Computed values

MACE-MPA-0 (machine-learned potential) run on Ba4CoAu (space group C2/m) finished: bulk modulus = 12 GPa
PET-OMat-S (machine-learned potential) run on orthorhombic Sc₂S₂Te (space group #71) finished: bulk modulus = 44 GPa
MACE-MPA-0 (machine-learned potential) run on tetragonal Fe₃Pb (space group #99) (remark: not the ground state; doubtful) finished: bulk modulus = 137 GPa
GGA-PBEsol run on K2Ta2Se3S (space group P3m1) finished: bulk modulus = 70 GPa